Calculated properties

adsorbed SiH3SiH2 on Ru(0001)
functional: RPBE//rev-vdW-DF2
remark: the same calculation in rev-vdW-DF2 missed its lab check; an adsorbate has partly split; some starts fell apart, so it may be short-lived
E_f (vs. SiH4(g), H2(g)): -3.38 eV

Mo(CH3NCH2)(N(CH3)2)3 adsorbed on Mo(110) precovered with 24.0 B per nm², 1.75 nm² cell
functional: optB88-vdW//rev-vdW-DF2
remark: the same calculation in rev-vdW-DF2 missed its lab check on clean surfaces; the search may have missed a lower arrangement of the layer
ΔE_form (ref. Mo(s), CH4(g), NH3(g), H2(g)): 4.22 eV
change in adsorbate binding energy from the clean surface (positive = weakened, negative = strengthened): -0.23 eV

amorphous InGaZnO4 (quenching rate = 3 K/ps) with one O atom replaced by N, EF at CBM, vs. ½N2 and ½O2, original O-site coordination: 1 Zn (1.98 Å) + 3 In (2.15, 2.17, 2.19 Å)
functional: DD-PBE0
remark: a learned potential made the glass; not checked against measurements, and a related check on crystals missed; a single hole may be bound too weakly; one site in one model
charged-state formation energy (q = 0): 5.22 eV

adsorbed CHCCCH2CHC on Rh(211)
functional: optB88-vdW//rev-vdW-DF2
remark: the same calculation in rev-vdW-DF2 missed its lab check
E_f (vs. CH4(g), H2(g)): 5.60 eV